Computed values

GaCu$_2$LaSi (space group No. 129) | r2SCAN | E$_{form}$: -0.57 eV per atom